{"compound": "Li2Zn3Al", "space_group": "R-3m", "method": "HSE06", "formation energy [eV atom⁻¹]": -0.1}
{"compound": "CuAu-ordered CuInTe2", "space_group": "P-4m2", "method": "PBEsol", "formation energy [eV atom⁻¹]": -0.2, "measured": "CuInTe2 (I-42d): formation enthalpy = -107.1 kJ/mol"}
{"compound": "Y2ScInO", "space_group": "P4/mmm", "method": "SevenNet-l3i5 (machine-learned potential)", "formation energy [eV atom⁻¹]": -1.5}
{"compound": "Sr2In3Sn", "space_group": "Cm", "method": "BEEF-vdW", "formation energy [eV atom⁻¹]": -0.4}
{"compound": "Rb2ZnSe2", "space_group": "Ibam", "method": "r2SCAN+D3(BJ)", "formation energy [eV atom⁻¹]": -1.2}
{"compound": "CdHg4Se3Te2", "space_group": "Cm", "method": "SG4", "formation energy [eV atom⁻¹]": -0.2}
{"compound": "KIBr2", "space_group": "R-3m", "method": "MS1", "formation energy [eV atom⁻¹]": -1.0}
{"compound": "Ca2C", "space_group": "Fm-3m", "method": "r2SCAN", "formation energy [eV atom⁻¹]": 0.2}